formula & case & functional & remark & result \\
\hline
porous organosilicate glass (SiCOH) with a CH3:Si ratio of 2:3 (Si₂₇C₁₈O₄₅H₅₄ model) & reaction Si-O + NH3 → Si-NH2 + H-O of one molecule with one Si-O bond, transition state for attack on a representative 1.63 Å Si–O bond, attacked Si coordinated by 4 O, leaving O by 2 Si at 137° to that bond & r²SCAN+rVV10 & the glass is a bond-switching model & Bader charge of the attacked Si 3.22 e; Bader charge of the leaving O -1.56 e; Bader charge of the molecule's N -1.53 e; Bader charge of the transferred H 0.53 e \\
a-SiCN:H with 39 at.% H (modeled as Si₃₆N₂₂C₂₈H₅₄) & reaction Si-CH3 + H2 → Si-H + CH4 of one molecule with one Si-CH3 bond, single typical site prior to adsorption: bond length 1.87 Å, Si to be attacked with 2 N and 2 C neighbors, departing C with 3 H and 1 Si neighbors at 107°, 111° and 115° to the bond & r²SCAN+rVV10 & the glass is a bond-switching model & Bader charge of the attacked Si 2.91 e; Bader charge of the leaving C -0.72 e \\